Computed values

At the optB86b-vdW on r2SCAN geometries level, Bi migration by the vacancy mechanism in ZrC (space group Fm-3m) (on Zr's site, paired with a vacancy of Zr) (remark: not checked against measurements; an upper bound; a lower path may be missing; activation energies built on it missed their lab check) shows an E_m (3D) of 6.08 eV and a highest transition-state energy among the impurity hops, referenced to the ground-state impurity–vacancy complex of 4.34 eV.
At the HSE06-D3(BJ)//r2SCAN+rVV10 with a CCSD(T) cluster correction level, the etch step (*CH2)Si(CH3)3 + H2O(g) → *CH3 + Si(CH3)3(OH)(g) (H2O breaking the last Si-C back bond) on (101)-oriented α-cristobalite SiO2 with 4.9 single surface silanol groups per square nanometer (A_cell = 1.63 nm²) (remark: r2SCAN+rVV10 missed its lab check on barriers) shows an activation energy E_a with respect to the adsorbed reactant state of 2.33 eV, a barrier height relative to the separated reactants of 1.71 eV and a ΔE‡_rev (adsorbed products → TS) of 3.05 eV.
At the rev-vdW-DF2 level, the TS geometry for migration of atomic chlorine into the ScSi(010) surface terminated by Sc (axes c < a < b, 1.7 Cl atoms/nm², between its most stable site on the surface and that 2.15 to 4.3 Å deep) (remark: the saddle leads to a state with a displaced host atom) shows a vertical offset of Cl above the highest atoms of the clean substrate of -0.65 Å, a shortest d(Cl–Si) of 2.49 Å, a shortest d(Cl–Sc) of 2.57 Å and a Bader charge on Cl of -0.94 e.
According to DFT (PBEsol), indium atoms randomly occupying silicon lattice sites in titanium silicide TiSi2 (space group Fddd, #70) (concentration 18% on the silicon sublattice, 11.9 per 100 sites overall) has an rms displacement u_rms of atoms from their lattice sites of 0.14 Å and a largest eigenvalue of the strain tensor relative to the volume-matched perfect crystal, in any cell, accurate to within 2 points of 0.5 %.
At the LDA on PBEsol geometries level, randomly placed La atoms on Al sites in Al2La (space group Fd-3m) (5.9 per 100 lattice sites, or 9% of the Al sites) (remark: from only two cells) shows a g(E_F), electronic density of states per atom at the Fermi level of 0.67 states/(eV atom).
According to hybrid DFT (HSE06), Hf on Ga's site next to Li on Ga's site in β-Ga2O3 (space group C2/m) (charge 0, spin 1/2, on the Ga site with 6 O at a mean 2.00 Å and the Ga site with 6 O at a mean 2.00 Å, about C1 symmetry, nucleus: O with 3 Ga at 1.84 to 1.96 Å, 2.99 Å from the atom with the most spin) has an isotropic ¹⁷O HFCC of -5.80 MHz, a uniaxial hyperfine constant b of the oxygen-17 nucleus (A∥ = a + 2b) of -4.79 MHz, a ¹⁷O C_Q of 4.69 MHz, a η of 0.43, a net unpaired spin inside the atomic Voronoi polyhedron of 0.025 electrons and a l = 0 projected spin population in the atom's PAW sphere of 0.001 electrons.
At the r2SCAN+rVV10 level, SiH2(NHtBu)2 adsorbed on hydroxylated bixbyite In2O3(111), with 3.4 bridging OH per nm² (associative (non-dissociative) adsorption at 0.56 nm⁻²) (remark: at best metastable, as a reacted form is lower in r2SCAN+rVV10) shows a net charge of the adsorbed species by Bader partitioning of 0.23 e and a ΔE_vac on adsorption of -0.09 eV.
According to HSE06 on r2SCAN+rVV10 geometries, (Ba, Ta):HfO2, antipolar orthorhombic Pbca, Ba/(all cations) = 6.25%, Ta/(all cations) = 12.5% (stress-free, Hf26Ta4Ba2O64 SQS supercell, one configuration) (remark: not checked against measurements) has a calculated E_gap (counting any defect levels) of 4.40 eV.
At the ωB97M-V/SMD//B3LYP-D4 level, aqueous-phase Sn–O bond scission by HF + H3O⁺ in the SnO model cluster Sn(OH)-OSnOH (3 more waters included explicitly, 1 mol dm⁻³ etchant with its components already associated, metal first takes up the new ligand) (remark: this method missed its lab check; includes the metal's uptake of water; the metal may hold too few waters; forms with a further bridge, which can be much lower, were left out) shows an electronic energy of the pre-reaction complex with respect to the separated reactants of -206.5 kJ/mol, an E_el(TS1, Sn-F formation) − E_el(separated reactants) of -194.5 kJ/mol, an electronic energy ΔE of the intact-bond intermediate with a new non-aqua ligand on the metal, measured from the isolated reactants of -235.1 kJ/mol and an electronic energy of the post-reaction complex with respect to the separated reactants of -214.2 kJ/mol.
According to r2SCAN+rVV10, the reaction Ga(C2H5)3(g) → Ga(C2H5)2* + C2H5* (dissociative adsorption; Ga(C2H5)2 goes to the Sb atom and C2H5 to the Ga atom) at two bonded surface atoms (bare Ga and bare Sb) on clean GaSb (110) facet (in-plane supercell area 1.58 nm²) has a zero-point vibrational energy (ZPVE) correction to the barrier height, measured from the adsorbed state of 0.02 eV, a ZPE correction to the transition state energy, referenced to the separated reactants of 0.02 eV, a ZPE correction to the adsorption energy of the unreacted adsorbed state of 0.00 eV and a ZPE correction to the reaction energy, separated reactants → product of 0.03 eV.
According to HSE06//r2SCAN+rVV10, a single Na adatom on diamond(111), with one H on each top C atom (remark: the same calculation in r2SCAN+rVV10 missed its lab check on barriers; a barrier under about 0.01 eV isn't resolved) has a minimum activation energy for surface diffusion by hopping of 0.005 eV.
According to DFT (r2SCAN), Mg on Zn's site at the S core of the 30° Shockley partial in ZnS (space group F-43m) (Burgers vector 1/6⟨112⟩, line along ⟨110⟩, glide plane (111), core structure: glide set, unreconstructed, one defect per 15.2 Å of line) has a nearest-neighbour distance of Mg in the bulk, charge state 0 of 2.42 Å, a Löwdin partial charge of Mg in the bulk for the 0 charge state of 1.45 e and a defect-induced volume change upon relaxation in the bulk, charge 0 of 5.9 Å3.